AlN(10-10) (clean surface), Zr atom (in C9H17N2Zr; bonded to 2 N and 5 C, and to 2 N and Al of the surface) of reacted ZrCp(NMe2)3 (split into C9H17N2Zr (on Al and N) and C2H6N (on Al)), adsorption density 0.59 nm⁻² by HSE06 ΔSCF on r2SCAN+rVV10 geometries (remark: its lab check passed, but had no case like this; its calibration, in a metal, may not carry over; other products may be lower; less sure, as electrons probably drifted into a level that the hole pulls down; less sure for a transition metal in a compound) → binding energy E_b of the zirconium 3d5/2 level with respect to the vacuum level of the surface without adsorbates (calibrated to one measured line) 186.76 eV
ZrO2(-111) (monoclinic, hydroxylated, bridging OH at 4.5 nm⁻²), surface Zr atom (bonded to 6 O, and to Cl of the adsorbate; 1.7 Å below the adsorbate-free surface's top heavy atom; one of 2 alike) beside intact adsorbed Si2Cl6, adsorption density 0.75 nm⁻² by PBEsol ΔSCF on r2SCAN+rVV10 geometries (remark: its lab check passed, but had no case like this; partly dissociated, with a bond stretched by over 18%; its calibration, in a metal, may not carry over; a bond of the surface opens; less sure for a transition metal in a compound) → binding energy E_b of the zirconium 3d5/2 level with respect to the vacuum level of the surface without adsorbates (calibrated to one measured line) 185.93 eV
H–Ge(100)(2×1) with one Ge–H bond per dimer atom, Zr atom (in C6H18N3Zr; bonded to 3 N, and to Ge of the surface) of the adsorbed product of the step Ge-H* + Zr(NMe2)4 → Ge-Zr(NMe2)3* + HNMe2, adsorption density 0.78 nm⁻² by HSE06 ΔSCF on r2SCAN+rVV10 geometries (remark: its lab check passed, but had no case like this; its calibration, in a metal, may not carry over; the product may have lower forms; less sure for a transition metal in a compound) → binding energy E_b of the zirconium 3d5/2 level with respect to the vacuum level of the surface without adsorbates (calibrated to one measured line) 185.02 eV
amorphous SiO2 with 4.1 OH groups/nm², Zr atom (in C6H16N2Zr; bonded to 2 N, and to 2 O of the surface) of the adsorbed product of the step O-H* + O-Zr(NEtMe)3* → (O)2Zr(NEtMe)2* + HNEtMe (earlier: Zr(NEtMe)4 binds at O-H and loses NEtMe as HNEtMe), adsorption density 0.69 nm⁻² by HSE06 ΔSCF on r2SCAN+rVV10 geometries (remark: its lab check passed, but had no case like this; one small patch, and a learned potential made the glass; the surface is metastable, as it has a lower form; its calibration, in a metal, may not carry over; the product may have lower forms; less sure for a transition metal in a compound) → binding energy E_b of the zirconium 3d5/2 level with respect to the vacuum level of the surface without adsorbates (calibrated to one measured line) 186.68 eV